Simulation summary

Compound  Space group  System  experimental value  Theory  Remark  Result
ZnBaSi  P63/mmc, #194  Ga on the Si site, 12.5% Ga  -  HSE  -  density of states within about 0.4 eV of the Fermi level 0.274 states/eV per atom
Pt3SnS8  -  neutral Pt-on-S antisite (site 1 of 4) in a sheet, 36-atom cell, from the pure elements  -  r²SCAN  -  formation energy 2.08 eV
InCd3  P4/mmm, #123  under +0.8% of biaxial strain in the (001) plane  -  r²SCAN+D3(BJ)  -  density of states within about 0.4 eV of the Fermi level 0.323 states/eV per atom
Al3GaIn2P6  Pm, #6  Sn on the In site (site 2 of 2), 1 in 4  -  GGA-PBEsol  -  substitution energy 1.04 eV
Mg2Ba3As4  C2/m, #12  -  -  SevenNet-l3i5 (machine-learned potential)  -  shear modulus (Hill average) 18.66 GPa; Young's modulus (Hill average) 48.00 GPa; Poisson's ratio (Hill average) 0.286; longitudinal speed of sound in a polycrystal 3.672 km/s; transverse speed of sound in a polycrystal 2.010 km/s; elastic Debye temperature 213.9 K
SnGe  Cm, #8  neutral interstitial H atom, 36-atom cell  -  HSE  -  density of states within about 0.4 eV of the Fermi level 0.131 states/eV per atom
B3 BeTe  -  -  band gap 2.8 eV (indirect)  r²SCAN0  -  computed widest gap near the Fermi level 3.701 eV; computed gap between filled and empty levels 3.701 eV
HgS  P42/mnm, #136  (110) surface plane, 12.7 Å film  -  DFT-LDA  -  electron affinity 5.34 eV
Zn2HgMgS4  R3m, #160  (11-20) surface plane, 3.9 Å film  -  HSEsol  -  electron affinity 3.31 eV
In2Sc3Y3N8  Pm, #6  Hg on the In site (site 1 of 2), 1 in 4  -  r²SCAN+rVV10  -  substitution energy 3.13 eV
AuCs5As2  R-3m, #166  -  -  PET-OMat-S (machine-learned potential)  -  bulk modulus 14 GPa
Zr6CrN7  R-3m  neutral Zr vacancy (site 2 of 3), 42-atom cell, from the pure elements  -  MACE-MPA-0 (machine-learned potential)  -  formation energy 2.98 eV
Cs2KMoBr6  Fm-3m  -  -  revTPSS  -  hole mass (harmonic mean over directions) 2.928 m_e; largest spin moment on one atom 2.433 μB
Al4NiPtRu2  P4/mmm, #123  (110) surface plane, 10.6 Å film  -  rev-vdW-DF2  -  work function 5.07 eV
RuRh3Co2  P3m1  (11-20) surface, 6.6 Å film  -  HSE  -  computed band gap 0.00 eV
GaAl2As3  Pmn21  (100) surface, 8.0 Å film  -  GGA-PBEsol  -  electron affinity 4.26 eV
Nb3B2  P4/mbm, #127  (101) surface plane, 8.7 Å film  -  HISS  -  density of states within about 0.2 eV of the Fermi level 0.358 states/eV per atom
NbVO5  P21/m  (010) surface, 3.7 Å film  -  HSE  -  surface energy 0.51 J/m2
FeIrGa  P-62m  (10-10) surface, 10.3 Å film  -  HSE  doubtful: it includes the strain energy of another functional's geometry  surface energy 1.96 J/m2
ZnVO3  P-1  (001) surface, 19.9 Å film  -  HSE  -  electron affinity 3.68 eV
LiC2HO2  P-1, #2  (010) surface plane, 4.7 Å film  -  HSE06@PBE  -  electron affinity 2.90 eV
AlGa3P2Sb2  P3m1, #156  -  -  PET-OMAD-S (machine-learned potential)  -  formation energy -0.19 eV/atom
HfZr2PtAu2Al3  Amm2  -  -  DFT-LDA  -  density of states within about 0.4 eV of the Fermi level 0.443 states/eV per atom
Pt2HfScSr  I-4m2, #119  -  -  MACE-MPA-0 (machine-learned potential)  -  formation energy -0.94 eV/atom